Computed values

MnY3S6 in Cmc2_1, No. 36 by r2SCAN meta-GGA -> net moment 0.00 μB/atom
In<sub>7</sub>AuCa<sub>2</sub> in P-4m2, no. 115 by r2SCAN meta-GGA -> electrons per atom (filled shells, Au 5d) 9.7, band centre from the Fermi level (filled shells, Au 5d) -4.74 eV, electrons per atom (filled shells, In 5s) 1.1, band centre from the Fermi level (filled shells, In 5s) -6.05 eV, electrons per atom (filled shells, In 5p) 2.4, band centre from the Fermi level (filled shells, In 5p) -3.15 eV
LaYPdAg in F-43m by r2SCAN meta-GGA -> permittivity at 633 nm (ε1) 1.4, permittivity at 633 nm (ε2) 11
SrZrBi3 in Pbcm by r2SCAN+rVV10 -> energy of formation -0.60 eV/atom
BaV(AsO4)2 in C2/m by r2SCAN+U -> shear modulus 40.8 GPa, Young's modulus 99.4 GPa, Poisson ratio 0.22, density 4.47 g/cm³, hydrostatic bulk modulus 51.5 GPa, universal anisotropy index 0.79
Al<sub>3</sub>Zn<sub>3</sub>CuPd<sub>2</sub> in P-62m, no. 189 by r2SCAN meta-GGA -> interband ε2 (3 eV) 14, interband ε2 (5 eV) 6.3
EuCeN<sub>2</sub> in R-3m, no. 166 by r2SCAN meta-GGA -> mean Bader basin volume (Ce) 17.1 Å³, mean Bader basin volume (Eu) 17.8 Å³, mean Bader basin volume (N) 15.3 Å³
U<sub>2</sub>Tl<sub>3</sub>NaS<sub>6</sub> in C2/m, no. 12 by r2SCAN+rVV10 -> volume 26.2 Å³/atom
CaFeV(P2O7)2 in P1 by r2SCAN+U -> other spins edge below the valence band top 1.62 eV, other spins edge above the conduction band bottom 1.72 eV
AlRh<sub>3</sub>Ca<sub>2</sub>Si<sub>4</sub> in P-4m2, no. 115 by r2SCAN meta-GGA -> width of hyperbolic range 0.00 eV, mean interband ε2 from 800 to 2500 nm 40
SnLa<sub>6</sub>O<sub>12</sub> in P-1, no. 2 by r2SCAN meta-GGA -> log moment slope with log volume 0.60, hydrostatic bulk modulus 128 GPa
Al<sub>5</sub>Ni<sub>2</sub>MnTi<sub>2</sub> in P4/mbm, no. 127 by r2SCAN meta-GGA -> resistivity times mean free path along worst axis 32.9 ×10⁻¹⁶ Ω m²